Crystal  System  Functional  Remark  Electric quadrupole interaction constant C_Q(⁶⁷Zn) [MHz]
InGaZnO₄ (amorphous, quench rate = 270 K/ps)  Zn atom (bonded to 4 O; 3.06 Å from the defect) at interstitial H (charge -1; as H on metal; nearest metals In at 1.8 Å, In at 2.8 Å, Zn at 3.1 Å, Ga at 3.1 Å and Zn at 3.3 Å)  LAK on r²SCAN geometries  such values missed their lab check; a learned potential made the glass; usually not the lowest form at this charge  41.6